Computed values

At the HSE06+D3(BJ) level, a neutral C vacancy (site 3 of 5) in MgC5P2H16O9Cl2 (P-1) (70-atom cell) shows a calculated width of the largest electronic gap close to EF of 6.288 eV and a calculated energy gap between occupied and unoccupied states of 6.288 eV.
At the DFT-HSE06 level, Cu(i)^{0} in HgS4Te4Zn7 (P3m1, trigonal) (48-atom simulation cell) shows a calculated width of the largest electronic gap close to EF of 0.521 eV and a calculated energy gap between occupied and unoccupied states of 0.000 eV.